{"compound": "W in bcc Mo (at the Σ7 (321)[-111] STGB)", "system": "on Mo sites, solute coverage 1.08 atoms/nm²", "method": "PBEsol + Landauer transport", "remark": "the same calculation in r2SCAN missed its lab check on pure metals' clean boundaries; the solute hardly binds there; the solute's site lies off the boundary plane; may not be converged", "excess specific resistance relative to the clean boundary [fΩ m²]": 0.010, "specific resistance [fΩ m²]": 0.749, "average electron reflection coefficient [%]": 48.0, "G/A (Landauer) [×10¹⁵ S/m²]": 0.6409}
{"compound": "sulfur impurity at a Σ13 (431)/[-111] symmetric tilt grain boundary in face-centered cubic copper", "system": "on Cu sites, solute coverage 1.02 atoms/nm²", "method": "PBEsol + Landauer transport", "remark": "the same calculation in r2SCAN missed its lab check on pure metals' clean boundaries; may not be converged", "excess specific resistance relative to the clean boundary [fΩ m²]": 0.133, "specific resistance [fΩ m²]": 0.274, "average electron reflection coefficient [%]": 24.1, "G/A (Landauer) [×10¹⁵ S/m²]": 0.8791}